{"formula": "silicon carbide (SiC)", "sg": "P6_3mc, No. 186", "case": "silicon on the carbon sublattice at the C core of a basal 90° Shockley partial, 4H polytype, Burgers vector 1/3⟨1-100⟩, line along ⟨11-20⟩, glide plane (0001), core structure: glide set, with the single-period reconstruction, one defect per 12.3 Å of line", "xc": "r²SCAN", "shortest interatomic distance to Si at the core in charge state 0 [angstrom]": 1.88, "Löwdin Q(Si), core site, charge state 0 [e]": 0.19, "distance r from the core center, most stable site, charge state 0 [angstrom]": 0.6, "excess Voronoi cell volume in the defect-free core at its preferred segregation site (charge state 0) [%]": -7.6}